Computed values

1. Mg2SbH [P4/nmm]: WC formation energy -0.26 eV/atom
2. Ag3VS3Se [R3m]: MACE-MPA-0 (machine-learned potential) formation energy -0.38 eV/atom
3. Ti$_{4}$CP$_{2}$N [P$\bar{3}$m1]: r2SCAN+SOC formation energy -1.37 eV/atom
4. Cu2Ga2SSe3 [C2]: WC (remark: doubtful: it includes the strain energy of another functional's geometry) formation energy -0.49 eV/atom
5. VRe [Pm-3m]: RPA@r2SCAN formation energy -0.38 eV/atom
6. Cd$_{3}$HgTl$_{4}$Cl$_{4}$ [I$\bar{4}$2m]: LDA (remark: doubtful: it includes the strain energy of another functional's geometry) formation energy -0.54 eV/atom
7. Ti2InGa [P4/mmm]: r2SCAN-L formation energy -0.33 eV/atom
8. SrCa$_{2}$S$_{3}$ [P$\bar{3}$m1]: LDA formation energy -2.33 eV/atom
9. Pb$_{3}$As$_{4}$ [P$\bar{4}$3m]: mBEEF formation energy 0.15 eV/atom
10. Cs$_{4}$Cd$_{2}$SnSi [Amm2]: HSE06 formation energy -0.11 eV/atom
11. Ni2PtSe6 [R-3]: OFR2 (remark: doubtful: it includes the strain energy of another functional's geometry) formation energy -0.37 eV/atom
12. ordered PtSe$_{0.75}$S$_{0.25}$ [I$\bar{4}$2m]: HSE06 formation energy -0.54 eV/atom
13. Sc3In4Si2 [P-62m]: LDA formation energy -0.35 eV/atom
14. HfGeO$_{4}$ [Pmn2$_{1}$]: rMS-RPBEl (remark: doubtful: it includes the strain energy of another functional's geometry) formation energy -2.36 eV/atom
15. ordered Cs$_{0.5}$K$_{0.5}$O [C2/c]: MACE-MPA-0 (machine-learned potential) formation energy -1.11 eV/atom
16. K4TeSe [P4/mmm]: RPA@r2SCAN formation energy -1.25 eV/atom